compound & system & theory & a$_{iso}$(¹⁴N) [MHz] & ¹⁴N dipolar HFCC A$_{dip}$ (A∥ = A$_{iso}$ + 2A_dip) [MHz] & e²Qq/h (¹⁴N) [MHz] & net unpaired spin inside the atomic Voronoi polyhedron [electrons] \\
\hline
AlN (aluminum nitride) & Mo$_{Al}$, charge +1, spin 1, about C3v symmetry, nucleus: N with 3 Al at 1.90 to 1.92 Å and 1 Mo at 1.96 Å, 1.96 Å from the atom with the most spin, mean of 3 alike & DD-PBE0 on HSE06 geometries & -1.84 & 1.31 & -0.48 & 0.070 \\